Simulation summary

We ran PBEsol on Cu2HgGeS2Te2 in C2 and found that its average distance from the Cu site to its 4 nearest neighbors is 2.415 Å.